{"formula": "the reaction CHC* → CH* + C* on Si-terminated IrSi(011) (axes b < a < c)", "xc": "optB88-vdW//rev-vdW-DF2", "remark": "the same calculation in rev-vdW-DF2 missed its lab check; the barrier may be too low, as DFT didn't follow the whole path", "forward barrier Ea,fwd, referenced to the adsorbed reactant [eV]": 2.40}
{"formula": "the reaction Ru(Me-amd)* + O* → Ru(CH3NC(CH3)NCH2)* + OH* on Ru(0001)", "case": "Me-amd: N,N'-dimethylacetamidinate", "xc": "harmonic transition-state theory on rev-vdW-DF2", "remark": "this method missed its lab check on barriers; the barrier may be too low, as DFT didn't follow the whole path", "log10 of the forward rate constant in site⁻¹ s⁻¹ at 200 °C and unit coverages": -1.7, "log10 of the forward rate constant in site⁻¹ s⁻¹ at 300 °C and unit coverages": 1.2, "log10 of the forward rate constant in site⁻¹ s⁻¹ at 400 °C and unit coverages": 3.2, "log10(k_rev/s⁻¹) at 300 °C, per site at unit coverages": 2.3}